First-principles data

1. silica [P6₂22, no. 180]: Vashishta (force field) total energy with respect to the P6522 structure -31.15 meV/atom